## C12OBr10 (No. 2)
r²SCAN+rVV10 results
formation enthalpy: 0.17 eV/atom